Computed values

Calculations on the point defect N_O in ZnInGaO4 (R3m) (1 × 10²⁰ cm⁻³ defects of charge -1 on oxygen sites surrounded by 3 Ga and 1 Zn, ordered structural model, at 300 K within the RTA, phonon scattering by carriers ignored) with HSE06 (partly with r2SCAN force constants) + T-matrix and Boltzmann transport (remark: the same calculation in r2SCAN missed its lab check on dopants that give free carriers; the defect's scattering is probably a little low; the real, disordered material conducts heat much less well) yield a phonon mean free path (below which 50% of the heat is carried) of 150 nm.